Computed values

crystal & case & functional & remark & lower limit of log10 of the uptake rate on Co(0001) over that on SiO2 (250 °C) & lower limit of log10 of the uptake rate on Co(0001) over that on SiO2 (350 °C) & upper limit of log10 of the uptake rate on Co(0001) over that on SiO2 (250 °C) & upper limit of log10 of the uptake rate on Co(0001) over that on SiO2 (350 °C) \\
\hline
bare Co(0001) versus amorphous SiO2 with 4.1 OH per nm² & initial uptake of tricarbonyl(trimethylenemethane)ruthenium with no inhibitor, precursor at 10 Pa & transition-state theory on optB88-vdW//r2SCAN+rVV10 (no better than guessing on published processes) & r2SCAN+rVV10 missed its lab check on sticking probabilities; first steps on ideal surfaces, not a film's selectivity; one patch of a glass that a learned potential made; the limits are for a further step that takes 1 s or no time; the reference surface relaxed to a lower form; the slab has a lower form; this approach missed its lab check on selectivity; uptake on Co(0001) may be too high & 4.7 & 4.8 & 6.9 & 8.7 \\